Calculations on H substituting for O (2-fold site) in ZnMoO4 [P2/c] (1 in 16) with BEEF-vdW yield a cell spin magnetic moment of 1 Bohr magnetons and a largest local spin magnetic moment μ_spin of 0.762 Bohr magnetons.
Calculations on a Ca atom occupying a Mo lattice site (Ca_Mo) in BaMoO₄ (barium molybdate(VI)) [C2/c, #15] (substituted fraction x = 1/4) with r2SCAN yield a cell spin magnetic moment of 4 Bohr magnetons and a largest local spin magnetic moment μ_spin of 0.743 Bohr magnetons.